crystal, space group, case, functional, remark, ΔEf [eV]
Bi₂Rh₃S₂, R-3m, "neutral Rh vacancy (VRh), 28-atom cell, from the pure elements", r²SCAN-L, doubtful: it includes the strain energy of another functional's geometry, 0.08
CoRuSc₄, I422, "neutral Sc-on-Co antisite (ScCo), 24-atom cell, from the pure elements", DFT-HSE06, doubtful: it includes the strain energy of another functional's geometry, 1.49
Ag₃GePd₁₂, P4/mmm, "neutral Ge-on-Ag antisite (GeAg) (site 2 of 2), 32-atom cell, from the pure elements", DFT-r2SCAN, -, -1.76
AlK₃O₃, C2/m, "neutral O vacancy (VO) (3-fold site), 28-atom cell, from the pure elements", PBEsol+D3, doubtful: it includes the strain energy of another functional's geometry, 6.22
Al₃IrRh₂, P4/mmm, "neutral Ir-on-Al antisite (IrAl) (next to 8 Rh), 24-atom cell, from the pure elements", DFT-r2SCAN, -, 3.88
VNi2Te3, P21/m, "neutral V interstitial, 24-atom cell, from the pure elements", PET-OMat-S (machine-learned potential), doubtful: it includes the strain energy of another functional's geometry, 0.04
NaZnP, P63/mmc, "neutral Kr interstitial, 24-atom cell, from the pure elements", MACE-MPA-0 (machine-learned potential), -, 1.30
Cu₆Pt, R-3m, "neutral Pt-on-Cu antisite (PtCu) (site 2 of 3), 28-atom cell, Cu-rich", SG4, doubtful: it includes the strain energy of another functional's geometry, 0.26
C₂Cr₂MoNb, P4mm, "neutral H interstitial (Hᵢ), 24-atom cell, from the pure elements", DFT-r2SCAN, -, 0.15
InMnVF6, P312, "neutral F vacancy, 27-atom cell, from the pure elements", DFT-r2SCAN, "doubtful: the cells may be in different spin or electronic states, so their differences needn't come from the stated change", 4.45
Cd₄GeO₁₆Sn₅, P-1, "neutral O vacancy (VO) (site 4 of 8), 52-atom cell, from the pure elements", DFT (LDA), doubtful: it includes the strain energy of another functional's geometry, 3.82
La4Cu3Bi8, P-4m2, "neutral Cu vacancy (site 1 of 3), 30-atom cell, from the pure elements", DFT-r2SCAN, -, -0.20
Hf3Sn2Se5Te5, P1, "neutral Se vacancy (site 5 of 5), 30-atom cell, from the pure elements", HSE06+D3(BJ), doubtful: it includes the strain energy of another functional's geometry, 3.97
iron oxybromide (FeOBr), P2/c, "neutral O vacancy (VO), 24-atom cell, from the pure elements", SOGGA, doubtful: it includes the strain energy of another functional's geometry, 2.73
Bi₂Pd₃S₂, I2₁3, "neutral native Bi interstitial (Biᵢ), 28-atom cell, from the pure elements", DFT (LDA), doubtful: it includes the strain energy of another functional's geometry, 2.01
MoTaW₆, Cmmm, "neutral Ta vacancy (VTa), 32-atom cell, from the pure elements", DFT-HSE06, doubtful: it includes the strain energy of another functional's geometry, 4.96
chalcopyrite CuS₂Tl, -, "neutral S vacancy (VS), 32-atom cell, from the pure elements", PET-MAD-S 1.6+D3(BJ) (machine-learned potential), -, 1.12
double perovskite Ba₂MgO₆U, -, "neutral Ba vacancy (VBa), 40-atom cell, from the pure elements", DFT-r2SCAN, doubtful: it includes the strain energy of another functional's geometry, 9.31
CaZn, Cmcm, "neutral H interstitial, 24-atom cell, Ca-rich", DFT-r2SCAN, -, -0.40
AlIn₃Sb₄, C2, "neutral Al-on-Sb antisite (AlSb) (next to 2 Al and 2 In), 48-atom cell, from the pure elements", DFT (LDA), doubtful: it includes the strain energy of another functional's geometry, 1.92
Pb4Sn2Se5Te, P3m1, "neutral Se vacancy (site 5 of 5), 36-atom cell, from the pure elements", DFT (LDA), doubtful: it includes the strain energy of another functional's geometry, 2.40
HfN₈Nb₂Ti₅, I4/mmm, "neutral N vacancy (VN) (next to 1 Hf, 2 Nb and 3 Ti), 32-atom cell, from the pure elements", DFT-r2SCAN, -, 2.51
La6PtSe3S2, P-1, "neutral C interstitial, 36-atom cell, from the pure elements", r²SCAN+SOC, doubtful: it includes the strain energy of another functional's geometry, 1.83
Al₅GaN₅P, Cm, "neutral N vacancy (VN) (site 4 of 5), 36-atom cell, from the pure elements", SOGGA, doubtful: it includes the strain energy of another functional's geometry, 5.39
Cr₃GaHfSe₈, R3m, "neutral Se vacancy (VSe) (next to 3 Cr), 26-atom cell, from the pure elements", DFT-r2SCAN, -, 2.37
In4Ga3As2Sb5, P1, "neutral In vacancy (site 2 of 4), 28-atom cell, from the pure elements", DFT (LDA), doubtful: it includes the strain energy of another functional's geometry, 0.88
AgAl₆Cu₂Ni, Cm, "neutral Al vacancy (VAl) (site 5 of 6), 30-atom cell, from the pure elements", DFT (LDA), doubtful: it includes the strain energy of another functional's geometry, 0.92
SrCa2LaNi, P4/mmm, "neutral Ca vacancy, 30-atom cell, from the pure elements", DFT-PBEsol, -, 1.23
IrMnRhTa, I-4m2, "neutral Mn vacancy (VMn), 32-atom cell, from the pure elements", MACE-MPA-0 (machine-learned potential), -, 1.57
AsAuSn, P1, "neutral Sn vacancy (VSn), 36-atom cell, from the pure elements", DFT-HSE06, doubtful: it includes the strain energy of another functional's geometry, 2.16
AsCu₂PSi₂Zr₂, P4mm, "neutral native Cu interstitial (Cuᵢ), 32-atom cell, from the pure elements", DFT-HSE06, doubtful: it includes the strain energy of another functional's geometry, 1.37
C₅Hf₂Ta₂W, R-3m, "neutral W vacancy (VW), 40-atom cell, from the pure elements", PET-OMAD-S (machine-learned potential), -, 2.25